- LaF3(0001), ligand transfer F* + AlCl(CH3)2 → Cl* + AlF(CH3)2, which hands Cl to a top La atom (originally bonded to 9 F; already with 1 Cl in place of as many F), lateral cell area of 1.33 nm²: r2SCAN+rVV10 (remark: other bonds change too; the saddle covers only part of the step; the saddle may be that of another motion) Bader atomic charge of the reacting fluorine atom in the transition-state structure -0.89 e, Bader atomic charge of the reacting aluminum atom in the transition-state structure 2.44 e, Bader atomic charge of the reacting chlorine atom in the transition-state structure -0.82 e
- Re(0001) bearing 3.8 terrace F per nm², etch step *ReF4 + *F → ReF5(g) (the Re is an adatom, and takes F from the terrace), lateral cell area of 1.05 nm²: r2SCAN+rVV10 Bader atomic charge of the reacting fluorine atom in the transition-state structure -0.68 e